Simulation summary

tetragonal Ba4Sr4Ca5 (space group I4/m, #87) by DFT (PBEsol) → lowest zone-center optical phonon frequency (negative if imaginary) 29.42 cm⁻¹
orthorhombic Ti3CN2 (space group Cmcm, #63) by MACE-MPA-0 (machine-learned potential) → lowest zone-center optical phonon frequency (negative if imaginary) 212.6 cm⁻¹
tetragonal Co2Pt3Cu (space group P4/mmm, #123) by SevenNet-l3i5 (machine-learned potential) → lowest zone-center optical phonon frequency (negative if imaginary) 61.52 cm⁻¹
monoclinic CaScAuTe3 (space group P21/m, #11) by DFT (PBEsol) → lowest zone-center optical phonon frequency (negative if imaginary) 26.38 cm⁻¹
monoclinic Sr2Ag2Ge (space group C2/c, #15) by DFT (PBEsol) → lowest zone-center optical phonon frequency (negative if imaginary) 62.05 cm⁻¹
orthorhombic Au3Ag2In (space group Pmmn, #59) by PET-MAD-S 1.6 (machine-learned potential) → lowest zone-center optical phonon frequency (negative if imaginary) 36.29 cm⁻¹
tetragonal NbIr4Al5 (space group P4/mmm, #123) by PET-OMat-S (machine-learned potential) → lowest zone-center optical phonon frequency (negative if imaginary) 58.62 cm⁻¹
AlHfNbO6 (space group P42nm) by DFT (PBEsol) → lowest zone-center optical phonon frequency (negative if imaginary) 44.65 cm⁻¹
tetragonal TaRuCo2 (space group I4/mmm, #139) by DFT (r2SCAN) → lowest zone-center optical phonon frequency (negative if imaginary) 159.5 cm⁻¹
Zn3SSeTe (space group Imm2) by PET-OMAD-S (machine-learned potential) → lowest zone-center optical phonon frequency (negative if imaginary) 52.84 cm⁻¹
Ge5Si (space group P21/m) by DFT (PBEsol) → lowest zone-center optical phonon frequency (negative if imaginary) 56.27 cm⁻¹
tetragonal TaPd8 (space group I4/mmm, #139) by DFT (PBEsol) → lowest zone-center optical phonon frequency (negative if imaginary) 113.6 cm⁻¹
W6Mo (space group I4/mmm) by DFT (PBEsol) → lowest zone-center optical phonon frequency (negative if imaginary) 81.36 cm⁻¹
Pd2AgGa (space group P4/mmm) by DFT (PBEsol) → lowest zone-center optical phonon frequency (negative if imaginary) 102.5 cm⁻¹
tetragonal HfTiZnGa (space group I-4m2, #119) by PET-OMAD-S (machine-learned potential) → lowest zone-center optical phonon frequency (negative if imaginary) 151.4 cm⁻¹
tetragonal Zr4CuAs (space group P4/mcc, #124) by MACE-MPA-0 (machine-learned potential) → lowest zone-center optical phonon frequency (negative if imaginary) 93.45 cm⁻¹
orthorhombic Y2PdAuAl4 (space group Amm2, #38) by DFT (PBEsol) → lowest zone-center optical phonon frequency (negative if imaginary) 93.96 cm⁻¹
CaAg2GeF8 (space group Cmmm) by DFT (PBEsol) → lowest zone-center optical phonon frequency (negative if imaginary) 13.11 cm⁻¹
monoclinic gadolinium scandate (space group P21/m, #11) by DFT (PBEsol) → lowest zone-center optical phonon frequency (negative if imaginary) 107.1 cm⁻¹
cubic NbMo (space group Fd-3m, #227) by DFT (PBEsol) → lowest zone-center optical phonon frequency (negative if imaginary) 208.8 cm⁻¹
trigonal MgCdZnSe3 (space group P3m1, #156) by PET-OMAD-S (machine-learned potential) → lowest zone-center optical phonon frequency (negative if imaginary) 36.74 cm⁻¹
BaSrCu2Si2 (space group P-3m1) by DFT (PBEsol) → lowest zone-center optical phonon frequency (negative if imaginary) 69.60 cm⁻¹
trigonal Ag4CuIn3 (space group P3m1, #156) by SevenNet-0 (machine-learned potential) → lowest zone-center optical phonon frequency (negative if imaginary) 20.79 cm⁻¹
orthorhombic Rh2CoCu2Al5 (space group Amm2, #38) by DFT (PBEsol) → lowest zone-center optical phonon frequency (negative if imaginary) 28.27 cm⁻¹